Ca3Ag3In (space group C2/m) by r2SCAN meta-GGA → indium electric field gradient (Vzz) -8.50 ×10²¹ V/m², EFG asymmetry parameter η at the In site 0.99, absolute value of the nuclear quadrupole coupling constant of indium 159 MHz, highest In NQR frequency 24.2 MHz
NiTeS (space group Pmn21) by r2SCAN meta-GGA → nickel electric field gradient (Vzz) 1.80 ×10²¹ V/m², EFG asymmetry parameter η at the Ni site 0.73, absolute value of the nuclear quadrupole coupling constant of nickel 7.06 MHz, highest Ni NQR frequency 3.83 MHz, tellurium electric field gradient (Vzz) 62.9 ×10²¹ V/m², EFG asymmetry parameter η at the Te site 0.23